Pt2NiCu3 (space group C2/m), (100) surface, 15.6 Å film / DFT (r2SCAN) / calculated band gap: 0.00 eV
Ni3Cu7(010) slab (space group C2/m), slab thickness = 7.1 Å / r2SCAN+rVV10 / calculated band gap: 0.00 eV
IrNiSi(110) slab (space group F-43m), slab thickness = 15.4 Å / r2SCAN+rVV10 / calculated band gap: 0.00 eV
ordered Cd0.5Hg0.5S(10-10) slab (space group R-3m), slab thickness = 7.1 Å / hybrid DFT (HSE06) / calculated band gap: 1.20 eV
Ba2Rh (space group P-3m1), (11-20) surface, 8.8 Å film / r2SCAN+SOC / calculated band gap: 0.00 eV
NiCu3 (space group Pm-3m) / DFT (r2SCAN) / calculated band gap: 0.00 eV [observed: Cu0.75Ni0.25 (alloy, Fm-3m): band gap = 0 eV (metallic, no gap)]
CaIrAl6 (space group P4/mmm) / DFT (r2SCAN) / calculated band gap: 0.00 eV
Cu2MoBr6 (space group R-3), two-dimensional crystal, 2-layer / HSE06+D3(BJ) (remark: doubtful) / calculated band gap: 0.36 eV
Heusler MnCo2Si (space group Fm-3m) / BEEF-vdW / calculated band gap: 0.00 eV [observed: band gap = 0 eV (full-Heusler, metallic, no gap)]
W4Mo3 (space group R3m) / hybrid DFT (HSE06) / calculated band gap: 0.00 eV
SiSe (space group Cmc21), sheet, 1 layer / r2SCAN+D4 / calculated band gap: 0.86 eV
TiNb3Ga2, (010)-oriented film, thickness ≈ 13 Å, indices referred to the ordered cell, In substituted for the outermost Ga / DFT (PBEsol) / calculated band gap: 0.00 eV
Hf4SnC2Se (space group P-6m2) / r2SCAN+SOC / calculated band gap: 0.00 eV
SrRhGa3(100) slab (space group I4mm), slab thickness = 13.0 Å / HSEsol / calculated band gap: 0.00 eV
Y2IrNi (space group P21/m), (100) surface, 5.2 Å film / HSE12+SOC / calculated band gap: 0.00 eV
Ti3Zn2O(001) slab (space group P4_132), slab thickness = 6.7 Å / DFT (PBEsol) / calculated band gap: 0.00 eV